First-principles data

Q: What does DFT (r2SCAN) give for BiCs₃S₃ (P2₁3)?
A: The density is 4.18 g/cc, the energy relative to competing phases is -82 meV/atom and the E_coh is 3.03 eV atom⁻¹.

Q: What does DFT (r2SCAN) give for MgHgSe2 (R-3m)?
A: The E_f is -0.78 eV atom⁻¹.

Task: estimate the DFT (r2SCAN) result for LiMg2Zn3 (P63/mmc).
Answer: density 4.29 g/cc, energy relative to competing phases 13 meV/atom, E_coh 1.73 eV atom⁻¹ and density of states at the Fermi energy 0.31 per eV per atom
In the lab, LiMg2Zn3 (MgNi2-type superstructure, P63/mmc) shows a density of 4.03 g/cm³.

Q: What does learned potential, on a structure that it relaxed and DFT didn't give for the Mo₂Ti₆Sc₂NaN₁₁(0001) surface (R-3m) (slab: large)?
A: The MLIP adsorption energy of O (MLIP-relaxed structure, no DFT relaxation) is 1.21 eV.

Task: estimate the r2SCAN+rVV10 result for the (001) surface of MgSiTe3 (P-1).
Answer: workfunction 5.94 eV

Q: What does DFT (r2SCAN) give for Ho5Th3Ir2Al2 (F-43m)?
A: The atomic volume is 25.7 Å^3/atom.

Task: estimate the hybrid DFT (HSE06) result for Ba3(BO3)P (P63/mmc).
Answer: calculated minimum direct band gap 2.52 eV and calculated Eg^SOC 2.27 eV

Q: What does DFT (r2SCAN) give for a single oxygen impurity atom in Hf₃SmCaN₅ (P6₃mc)?
A: The ΔH_sol(O on N site) is -5.99 eV, the enthalpy of solution of O substituting for N at the solubility limit is 0.43 eV and the change in supercell volume on replacing one nitrogen atom with oxygen is -0.7 Å3.

Q: What does r2SCAN+rVV10 give for B₄As₃P (P6₃mc)?
A: The modulus of rigidity is 147 GPa and the tensile modulus is 333 GPa.

Task: estimate the r2SCAN+rVV10 result for Sc₂AgNaO₄ (P2/m).
Answer: energy of the next band above the CBM at the same k-point, relative to the CBM 0.95 eV, minimum energy spacing between the highest and second-highest valence bands near the band edge 0.51 eV, hole effective mass in the lightest direction 0.54 m₀, largest principal effective mass of holes 2.76 m₀, abs(Ev↑ − Ev↓) 0.00 eV and splitting between the top two valence bands at the VBM 0.62 eV

Task: estimate the r2SCAN+rVV10 result for the Rb₃BAs₂(11-1) surface (C2/c).
Answer: E_surf 0.22 J m⁻²

Q: What does DFT (r2SCAN) give for Ti₂Se₃S₃ (Pm)?
A: The net spin moment is 0.00 Bohr magnetons per atom.

Task: estimate the DFT (r2SCAN) result for TaPr₂LiO₆ (P2₁/c).
Answer: atomic volume 12.7 Å^3/atom

Task: estimate the r2SCAN+U result for V₇Ti₁₆CuO₄₀ (P-1).
Answer: modulus of rigidity 82 GPa and tensile modulus 214 GPa

Task: estimate the DFT (r2SCAN) result for La11Al12O35 (Amm2).
Answer: modulus of rigidity 110 GPa and tensile modulus 277 GPa

Task: estimate the DFT (r2SCAN) result for chalcopyrite BeSiAs2 (I-42d).
Answer: atomic volume 18.9 Å^3/atom

Task: estimate the DFT (r2SCAN) result for KRuIr3As4 (Pma2).
Answer: modulus of rigidity 21 GPa and tensile modulus 53 GPa

Task: estimate the DFT (r2SCAN) result for PdNi₂Nb (P2₁/m).
Answer: density 9.94 g/cc, energy relative to competing phases 58 meV/atom, E_coh 5.24 eV atom⁻¹ and density of states at the Fermi energy 0.38 per eV per atom

Q: What does hybrid DFT (HSE06) give for TaLaCaSrO₆ (P2₁)?
A: The calculated minimum direct band gap is 5.97 eV, the density is 6.41 g/cc and the energy relative to competing phases is -20 meV/atom.

Q: What does DFT (r2SCAN) give for Ag2TiNb2O6F4 (Pc)?
A: The calculated E_gap is 0.93 eV.

Task: estimate the r2SCAN+rVV10 result for the HfCdY₂Rb₄O₈(0001) surface (P312).
Answer: ionization potential (semilocal DFT) 1.53 eV and χ (semilocal DFT) -2.22 eV

Task: estimate the DFT (r2SCAN) result for the AlZnAu(111) surface (F-43m).
Answer: E_surf 0.95 J m⁻²

Task: estimate the DFT (r2SCAN) result for Zn₂CaSrO₄ (P2₁/m).
Answer: net spin moment 0.00 Bohr magnetons per atom

Q: What does r2SCAN+rVV10 give for ZnCdTe₂ (Pna2₁)?
A: The E_f is -0.52 eV atom⁻¹.